Calculated properties

Task: estimate the r2SCAN ΔSCF result for a Ga atom (with a share of the trapped electrons; neighbours O at 1.86, 1.90 and 1.92 Å; nearest metal In at 2.66 Å; 1.82 Å from the defect) at an O vacancy (charge 0; the missing O was bonded to 2 In and 1 Ga; nearest metals In at 1.4 Å, Ga at 1.8 Å, In at 2.9 Å, In at 3.3 Å and Zn at 3.5 Å) in amorphous In-Ga-Zn-O (In:Ga:Zn = 3:1:1) (remark: not checked against measurements; a learned potential made the glass; includes a lasting rearrangement of the glass).
Answer: core-level Ga 2p binding-energy shift (relative to its element's mean in the defect-free film) 0.02 eV

Task: estimate the hybrid DFT (HSE06) result for interstitial H near the interface between nitrided SiO$_2$ and the (11$\bar{2}$0) face of 4H-SiC (within amorphous SiO$_2$, 1.4 Å off interface 1, attached to 1 N in charge state q = +1, to 1 Si in charge state q = -1) (remark: one site in one model; the H stays a proton, with its electrons on the stack's own atoms; this method missed its lab check).
Answer: isotropic Si-29 hyperfine coupling of the atom with the most spin (charge state 0) -955.0 MHz

Task: estimate the hybrid DFT (HSE06) result for an O atom (bonded to 3 Al at 1.70 to 1.93 Å; 5.0 Å from the defect's centre; 5.2 Å into the amorphous Al2O3 from the interface) at an O vacancy (charge 0; 0.8 Å into the amorphous Al2O3 from the interface) in a stack of Al$_2$O$_3$/cation-terminated In$_{0.5}$Ga$_{0.5}$As(001) (remark: one small model of the interface; the alloy is an ordered stand-in; atoms move off their sites).
Answer: intrinsic-atomic-orbital (IAO) charge of O (ground state) -0.89 e

Q: What does optB88-vdW//rev-vdW-DF2 give for the reaction HfCpCl* → Hf(Cp)* + Cl* on Hf/N-terminated HfN(100) (remark: the same calculation in rev-vdW-DF2 missed its lab check)?
A: The activation barrier from the adsorbed reactant is 1.12 eV.

Q: What does LAK on r2SCAN geometries give for an O atom (neighbours Ga at 1.84 Å (which has 4 O), Zn at 1.87 Å (4 O), Ga at 1.93 Å (3 O); 2.63 Å from the defect) at an O vacancy holding one H (charge -1; as H on metal; the missing O was bonded to 2 Ga and 2 Zn; nearest metals Zn at 1.8 Å, Zn at 2.2 Å, Ga at 2.7 Å, Ga at 3.1 Å and Ga at 3.4 Å) in amorphous In-Ga-Zn-O (In:Ga:Zn = 1:3:6) (remark: such values missed their lab check; a learned potential made the glass; it may ionize in a larger cell; metals trap two of the electrons, and in HSE06 such forms are almost never as stable as charge +1)?
A: The quadrupole coupling C_Q of ¹⁷O is 3.93 MHz and the field-gradient asymmetry η is 0.62.

Q: What does LAK on r2SCAN geometries give for a Ga atom (bonded to 6 O; 3.94 Å from the defect) at interstitial H (charge -1; as H on metal; nearest metals In at 1.9 Å, In at 1.9 Å, Ga at 2.6 Å, In at 3.2 Å and Ga at 3.3 Å) in indium gallium oxide (amorphous, 2 In per 1 Ga) (remark: such values missed their lab check; a learned potential made the glass; usually not the lowest form at this charge; includes a lasting rearrangement of the glass)?
A: The quadrupole coupling C_Q of ⁷¹Ga is -13.0 MHz.

Task: estimate the DFT (LDA) result for an antiparallel bilayer of H-WTe2 on SnS2 in AbC CbC stacking (stacking order: bottom → top, anions: uppercase, in-plane lattices: strained to match) (remark: not checked against measurements; rough, as the gap is nearly or fully closed).
Answer: energy relative to AbC AcA stacking 98.71 meV per unit cell, interlayer spacing between the facing atomic planes 3.823 Å and electrostatic potential step (vacuum above minus below) 287.5 mV

Q: What does HSE06-D3(BJ)//r2SCAN+rVV10 give for the reaction Ga(C2H5)3(g) → Ga(C2H5)2* + C2H5* (dissociative adsorption) at the two atoms of one dimer (bare As and bare As) on clean AlAs(001)-c(4×4)β surface (middle dimer in its block, cell area 1.28 nm²) (remark: not checked against measurements)?
A: The adsorption energy before reaction (negative if bound) is -1.02 eV and the reaction energy (from the separated reactants to the product, at the best site found) is -1.97 eV.

Q: What does optB88-vdW//rev-vdW-DF2 give for CHCHCH on the (111) surface of platinum (remark: the same calculation in rev-vdW-DF2 missed its lab check)?
A: The formation energy (against CH4(g) and H2(g)) is 2.94 eV.

Task: estimate the DFT (r2SCAN) result for an In atom (bonded to 6 O; to 5 O without the defect; 3.97 Å from the defect) at an O vacancy (charge 0; the missing O was bonded to 2 In, 1 Ga and 1 Zn; nearest metals Ga at 2.2 Å, Zn at 2.2 Å, In at 2.3 Å, In at 2.6 Å and In at 3.0 Å) in amorphous In-Ga-Zn oxide (In:Ga:Zn = 2:1:1) (remark: such values missed their lab check, which had only other elements; a learned potential made the glass; includes a lasting rearrangement of the glass).
Answer: quadrupole coupling C_Q of ¹¹⁵In -232 MHz and field-gradient asymmetry η 0.67

Task: estimate the hybrid DFT (HSE06) result for potassium substituting for antimony in orthorhombic Sb$_2$Se$_3$ (Pnma) (Wyckoff 4c, CN = 6 (Se), d$_{avg}$ = 2.95 Å) (remark: a further charge may be stable).
Answer: highest stable charge 0.00 e and lowest stable charge -2 e

Q: What does r2SCAN+rVV10 give for a C atom (bonded to H, 2 C and Mo; C-C 1.40 to 1.42 Å, C-Mo 2.35 Å; one of 6 alike) of intact adsorbed Mo(C6H6)2 on bare Co(0001) (coverage 1.19 per nm²) (remark: partly dissociated, with a bond stretched by over 18%)?
A: The bond length C-H is 1.08 Å and the height above the adsorbate-free surface's top heavy atom is 3.2 Å.

Q: What does DFT (r2SCAN) give for an O atom (bonded to 1 In and 3 Zn; 3.97 Å from the defect) at interstitial H (charge +1; as a hydroxyl; nearest metals Zn at 2.5 Å, Ga at 2.5 Å, Zn at 2.5 Å, In at 2.7 Å and In at 2.7 Å) in amorphous In-Ga-Zn-O (In:Ga:Zn = 2:1:2) (remark: such values missed their lab check; a learned potential made the glass; includes a lasting rearrangement of the glass)?
A: The quadrupole coupling C_Q of ¹⁷O is 3.21 MHz and the field-gradient asymmetry η is 0.24.

Task: estimate the RPBE//rev-vdW-DF2 result for the reaction Mo(N(CH3)2)4* → Mo(CH3NCH2)(N(CH3)2)3* + H* on Mo(321) precovered with 10.8 H per nm² (1.67 nm² cell) (remark: the barrier may be too low, as DFT didn't follow the whole path).
Answer: energy of the transition state relative to the gas-phase reactant 1.15 eV and energy of the transition state less that on the clean surface, both relative to the gas 1.53 eV

Q: What does transition-state theory on RPBE//r2SCAN+rVV10 give for the ligand transfer F* + BCl3 → Cl* + BFCl2, which hands Cl to a top Ga atom (originally bonded to 5 F; already with 2 Cl in place of as many F) on five-coordinate site of GaF$_3$(01$\bar{1}$2) (cell area 2.01 nm²) (remark: r2SCAN+rVV10 missed its lab check on barriers; a higher saddle may lie on the way; other bonds change too; the saddle covers only a later part of the step)?
A: The log10 of the rate of crossing the barrier in s⁻¹ (from the gas at 1 Torr, per free site, 150 °C) is -15.9, the log10 of the rate of crossing the barrier in s⁻¹ (from the gas at 1 Torr, per free site, 250 °C) is -12.7 and the log10 of the rate of crossing the barrier in s⁻¹ (from the gas at 1 Torr, per free site, 350 °C) is -10.4.

Task: estimate the DFT (r2SCAN) result for GeTe (R3m) (polar rhombohedral structure, shear along [10$\bar{1}$1] on (01$\bar{1}$$\bar{1}$), other stresses fully relaxed) (remark: this method missed its lab check; the functionals may not fail in the same way; the crystal gives way abruptly).
Answer: ideal shear strength (first peak of the true stress) 0.95 GPa

Task: estimate the LAK on r2SCAN geometries result for an O atom (bonded to 1 In and 2 Ga; 3.65 Å from the defect) at interstitial H (charge +1; as a hydroxyl; nearest metals In at 2.5 Å, Ga at 2.5 Å, Ga at 2.7 Å, Ga at 3.1 Å and Ga at 3.1 Å) in indium gallium oxide (amorphous, 1 In per 1 Ga) (remark: such values missed their lab check; a learned potential made the glass; includes a lasting rearrangement of the glass).
Answer: quadrupole coupling C_Q of ¹⁷O 5.25 MHz

Q: What does PBEsol on r2SCAN+rVV10 geometries give for a shorted metal-ferroelectric-metal structure of Pca2_1 Hf$_{0.5}$Zr$_{0.5}$O$_2$(001) with O-terminated RuO$_2$(100) as top and bottom electrodes (8 cation planes thick, ordered alloy, rutile RuO2 strained to fit the film, abrupt single-domain model, polarization counted from cubic fluorite, with 1/2 O added for each outermost cation at its top interface, polarized toward the top interface) (remark: not checked against measurements)?
A: The out-of-plane electric field in the film (negative if it opposes the polarization) is 2.5 MV/cm.

Q: What does DFT (PBEsol) give for antisite disorder in Ni3Al (Pm-3m) (long-range order parameter 0.90, where 1 is ordered and 0 random, begun with parallel moments)?
A: The root-mean-square displacement of the atoms from their lattice sites is 0.06 Å and the largest principal strain against the perfect crystal at equal volume (in any cell, uncertain by up to 2 points) is 1.3 %.

Q: What does TASK on r2SCAN geometries give for Al-substituted ZnTe (F-43m, Zn-site dopant fraction 6.25%, dopant concentration 1.1×10²¹ cm⁻³) (without spin-orbit coupling, r2SCAN+rVV10 cell size and shape kept as before doping, periodically spaced neutral dopants) (remark: not checked against measurements)?
A: The dopant scattering potential for electrons (rms matrix element times cell volume, between states 1.03 Å⁻¹ apart and 0.39 eV from the band edge) is 18 eV Å³.

Q: What does r2SCAN+rVV10 on r2SCAN geometries give for one impact of a neutral 25 eV Ar atom on Cl-terminated Ge(100)-(2×1) (one Cl per dimer atom) (incidence normal to the surface, impact site 0.1 Å from the uppermost Ge atom, passing 0.70 Å from Cl sitting 2.0 Å above the top and 0.10 Å from Ge sitting at the top, target at 0 K) (remark: not checked against measurements; not converged with the k-mesh; one trajectory, not a mean)?
A: The lasting energy change (of the relaxed slab and whatever left it, at rest, over the untouched slab and the free projectile) is 6.06 eV.

Task: estimate the DFT (PBEsol) result for the band of the antisymmetric C-H stretch of CH3 bonded to C (2 modes per cell) at the reacting site after the step N-Hf(NH2)(NEtMe)2* + NH3 → N-Hf(NH2)2(NEtMe)* + HNEtMe (earlier: Hf(NEtMe)4 binds at N-H and loses NEtMe as HNEtMe, then NH3 replaces the grafted group's NEtMe with NH2, releasing HNEtMe) on β-Si3N4(0001) with 6.0 NH2 and 6.0 NH per nm² (1.5 nm² cell) (remark: not checked against measurements; the product may have lower forms).
Answer: infrared intensity (per cell, field normal to the surface) 6.7 km/mol

Q: What does DFT (r2SCAN) give for decohesion at a (111) layer of aluminum atoms substituting for silicon in CoSi$_2$ (Fm$\bar{3}$m) (C1 fluorite type, Al density 2.05 nm⁻² (1/4 planar primitive cells), cell kept neutral, split between atomic planes 1.53 Å apart, Si as the outermost layer on each side, Al ending up on the relaxed post-cleavage surface)?
A: The Bader charge of Al is 1.59 e, the shortest Al-Co distance is 2.351 Å and the height of Al above the outermost host atom is 0.15 Å.

Task: estimate the hybrid DFT (HSE06) result for lutetium substituting for hafnium in polar orthorhombic HfO$_2$ (Pca2$_1$) (charge 0, spin 1/2, about C1 symmetry, nucleus: Hf with 7 O at 2.09 to 2.22 Å, 2.12 Å from the atom with the most spin) (remark: a lower, rearranged state exists; the defect's images may have set the spin's place; the electron may be partly the host's own).
Answer: net spin on the atom (in its Voronoi cell) -0.007 electrons, net p spin on the atom (in its PAW sphere) -0.001 electrons and net d spin on the atom (in its PAW sphere) -0.007 electrons

Task: estimate the HISS result for near-interfacial V_O defect containing 2 added F atoms, a-HfO$_2$ on a-SiO$_2$ (2.7 Å from interface 1 on the amorphous HfO$_2$ side) (remark: one site in one model; shallow levels aren't counted; includes a wider rearrangement of the stack).
Answer: stable charge with the Fermi level at the VBM of amorphous HfO2 2 e and stable charge with the Fermi level at the CBM of amorphous HfO2 0.00 e

Q: What does hybrid DFT (HSE06) give for a silicon–silicon defect pair ($\mathrm{Si_{Zr}}$–$\mathrm{Si_{Zr}}$) in monoclinic ZrO$_2$ (P2$_1$/c) (q = +1, S = 1/2, approximately C1 symmetry)?
A: The net spin on all the O atoms is 1.03 electrons, the net spin on all the Si atoms is -0.01 electrons and the net spin on all the Zr atoms is -0.02 electrons.

Q: What does HISS give for rhenium substituting for cadmium in CdTe (total magnetization (μB): 4 for q = +1, 5 for q = 0, metastable minimum for q = +1) (remark: such values missed their lab check)?
A: The emission width at 0 K (electron capture at charge +1) is 0.14 eV and the emission width at 0 K (hole capture at charge 0) is 0.11 eV.

Task: estimate the r2SCAN+rVV10 result for a free-standing (010) film of 10 cation layers cut from β (C2/m) Ga2O3 (indexed on a 12.2 × 3.0 × 5.8 Å cell, with 3 NH3 taken up on each face per 69 Å² cell) (remark: not checked against measurements).
Answer: mean bond length of O bound to 3 cations (at the surface) 1.90 Å, mean Bader charge of O bound to 3 cations (at the surface) -1.29 e, mean bond length of OH bound to 1 cation (at the surface) 1.93 Å, mean Bader charge of OH bound to 1 cation (at the surface) -0.71 e, mean bond length of OH bound to 2 cations (at the surface) 2.02 Å and mean Bader charge of OH bound to 2 cations (at the surface) -0.66 e

Task: estimate the HSE06 + a hydrogenic model with r2SCAN's band mass result for C on Sb's site in Al8SbAs7 (F-43m) (an ordered alloy) (remark: not checked against measurements).
Answer: transition level above valence band (0/-1) 0.08 eV and transition level below conduction band (0/-1) 1.59 eV

Q: What does HSE06 on r2SCAN geometries give for an In atom (bonded to 5 O; to 6 O without the defect; 2.37 Å from the defect) at an O vacancy (charge +2; the missing O was bonded to 4 In; nearest metals In at 2.4 Å, In at 2.4 Å, In at 2.7 Å, In at 2.9 Å and Zn at 3.6 Å) in indium zinc oxide (amorphous, 2 In per 1 Zn) (remark: such values missed their lab check, which had only other elements; a learned potential made the glass)?
A: The quadrupole coupling C_Q of ¹¹⁵In is -221 MHz.

Q: What does a mean-field microkinetic model on optB88-vdW//rev-vdW-DF2 (worse than guessing on published processes) give for thermal ALD of Ir on Ir(111) from Ir(hfac)(CO)2, then AlH3(N(CH3)3) (doses: 10 Pa for 2 s then 100 Pa for 10 s, with 5 s purges, hfac: hexafluoroacetylacetonate) (remark: this model missed its lab check; the model has no sink for the precursor's carbon, so any that stays limits growth; the cycles deposit an excess of the co-reactant's metal, with solid IrAl favoured; the co-reactant alone keeps depositing its own metal)?
A: The net Ir growth per cycle (200 °C) is 0.019 atoms/nm².

Q: What does harmonic transition-state theory on optB88-vdW//rev-vdW-DF2 give for the elementary step Rh(CH$_2$CHCH$_2$)(CO)* + * → Rh(CH$_2$CHCH$_2$)* + CO* on Rh(100) (remark: the same calculation in rev-vdW-DF2 missed its lab check on barriers)?
A: The log10 of the forward rate constant in s⁻¹ (200 °C) is 10.0, the log10 of the forward rate constant in s⁻¹ (300 °C) is 10.4, the log10 of the forward rate constant in s⁻¹ (400 °C) is 10.7 and the log10 of the backward rate constant in s⁻¹ (300 °C, per site at unit coverages) is 9.9.